Task: estimate the r²SCAN result for CaCu5-type NdIr5.
Answer: CIELAB lightness 85, redness (a*) -1, b* value 6 and C*_ab 6

Q: What does r²SCAN give for orthorhombic NiRhCu6 (Amm2, #38)?
A: The CIELAB lightness is 85, the redness (a*) is 0.00, the b* value is 3 and the C*_ab is 3.

Q: What does r²SCAN give for tetragonal MnFe2 (I41/amd, #141)?
A: The CIELAB lightness is 82, the redness (a*) is -1, the b* value is 6 and the C*_ab is 7.

Q: What does r²SCAN give for rhombohedral BaPdZnIn (R3m, #160)?
A: The CIELAB lightness is 84, the redness (a*) is -9, the b* value is 31 and the C*_ab is 32.

Task: estimate the r²SCAN result for tetragonal ZrRh2Zn (P4/mmm, #123).
Answer: CIELAB lightness 76, redness (a*) 2, b* value 5 and C*_ab 6

Q: What does r²SCAN give for orthorhombic Ca4PtGa3 (Pmm2, #25)?
A: The CIELAB lightness is 76, the redness (a*) is 8, the b* value is 2 and the C*_ab is 8.

Task: estimate the r²SCAN result for cubic Co2HfIn (Fm-3m, #225).
Answer: CIELAB lightness 73, redness (a*) 1, b* value -4 and C*_ab 4

Q: What does r²SCAN give for orthorhombic BaCaMg6 (Amm2, #38)?
A: The CIELAB lightness is 89, the redness (a*) is -1, the b* value is 5 and the C*_ab is 5.

Task: estimate the r²SCAN result for orthorhombic RuIr2 (Immm, #71).
Answer: CIELAB lightness 89, redness (a*) 0.00, b* value 0.00 and C*_ab 1

Task: estimate the r²SCAN result for Zr2AgGe2 (P4/mbm).
Answer: CIELAB lightness 74, redness (a*) 0.00, b* value 0.00 and C*_ab 0.00

Q: What does r²SCAN give for tetragonal TiTa2Ge2 (P4/mbm, #127)?
A: The CIELAB lightness is 77, the redness (a*) is 1, the b* value is 7 and the C*_ab is 7.

Task: estimate the r²SCAN result for rhombohedral Ca3Cu7Ag2 (R-3m, #166).
Answer: CIELAB lightness 84, redness (a*) 4, b* value 9 and C*_ab 10